Simulation summary

compound & theory & remark & result \\
\hline
β-Al1.5In0.5O3/β-AlIn0.25Ga0.75O3 on β-AlIn0.25Ga0.75O3(001) & a dielectric-dependent hybrid + spin-orbit coupling & this method failed a lab check: barrier for holes & valence-band offset (β-Al1.5In0.5O3 minus β-AlIn0.25Ga0.75O3) -0.137 eV \\
β-(AlxGa1−x)2O3 (x = 0.625)–β-Al1.25In0.25Ga0.5O3 heterointerface, pseudomorphic on β-Al0.5Ga1.5O3(010) & a dielectric-dependent hybrid + spin-orbit coupling & this method failed a lab check: barrier for holes & valence-band offset (β-Al1.25Ga0.75O3 minus β-Al1.25In0.25Ga0.5O3) 0.0716 eV \\
KNbO3–YScxIn1−xO3 (x = 0.5) heterointerface, pseudomorphic on Ba0.5Sr0.5TiO3(001) & a dielectric-dependent hybrid + spin-orbit coupling & - & valence-band offset (KNbO3 minus YSc0.5In0.5O3) 0.177 eV; calculated bandgap of KNbO3 2.94 eV; calculated bandgap of YSc0.5In0.5O3 6.50 eV \\
SrZrO3–BaxSr1−xZrO3 (x = 0.5) heterointerface, pseudomorphic on PbZrO3(001) & a dielectric-dependent hybrid + spin-orbit coupling & - & valence-band offset (SrZrO3 minus Ba0.5Sr0.5ZrO3) -0.0862 eV; calculated bandgap of SrZrO3 5.91 eV; calculated bandgap of Ba0.5Sr0.5ZrO3 5.49 eV \\
β-Ga2O3–β-Al0.5In0.25Ga1.25O3 heterointerface, pseudomorphic on β-AlGaO3(010) & a dielectric-dependent hybrid + spin-orbit coupling & this method failed a lab check: barrier for holes & valence-band offset (β-Ga2O3 minus β-Al0.5In0.25Ga1.25O3) -0.176 eV \\
ZnS1−xSex (x = 0.6875)–Ge heterointerface, pseudomorphic on Ge(110) & HSE06 + spin-orbit coupling & - & valence-band offset (ZnS0.3125Se0.6875 minus Ge) -1.65 eV; calculated bandgap of ZnS0.3125Se0.6875 2.38 eV; calculated bandgap of Ge 0.716 eV \\
PbSnO3–SrxCa1−xSnO3 (x = 0.5) heterointerface, pseudomorphic on PbSnO3(001) & a dielectric-dependent hybrid + spin-orbit coupling & - & valence-band offset (PbSnO3 minus Sr0.5Ca0.5SnO3) 1.28 eV; calculated bandgap of PbSnO3 3.00 eV; calculated bandgap of Sr0.5Ca0.5SnO3 4.33 eV \\
ZnS–AlP heterointerface, pseudomorphic on ZnS(110) & HSE06 + spin-orbit coupling & - & valence-band offset (ZnS minus AlP) -0.792 eV; calculated bandgap of ZnS 3.39 eV; calculated bandgap of AlP 2.02 eV \\
AlxGa1−xN (x = 0.125)–GaN heterointerface, pseudomorphic on In0.1875Ga0.8125N(0001) & HSE06 + spin-orbit coupling & this method failed a lab check: barrier for holes & valence-band offset (Al0.125Ga0.875N minus GaN) -0.0758 eV \\
GaN–In0.0625Al0.4375Ga0.5N heterointerface, pseudomorphic on GaN(0001) & HSE06 + spin-orbit coupling & this method failed a lab check: barrier for holes & valence-band offset (GaN minus In0.0625Al0.4375Ga0.5N) 0.287 eV \\
AlxGa1−xN (x = 0.75)–AlxGa1−xN (x = 0.875) heterointerface, pseudomorphic on AlN(10−10) & HSE06 + spin-orbit coupling & this method failed a lab check: barrier for holes & valence-band offset (Al0.75Ga0.25N minus Al0.875Ga0.125N) 0.120 eV \\
K0.5Ag0.5Ta0.5Nb0.5O3/Sr0.5Pb0.5TiO3 on K0.5Ag0.5Ta0.5Nb0.5O3(001) & a dielectric-dependent hybrid + spin-orbit coupling & - & valence-band offset (K0.5Ag0.5Ta0.5Nb0.5O3 minus Sr0.5Pb0.5TiO3) -0.735 eV; calculated bandgap of K0.5Ag0.5Ta0.5Nb0.5O3 3.11 eV; calculated bandgap of Sr0.5Pb0.5TiO3 2.60 eV \\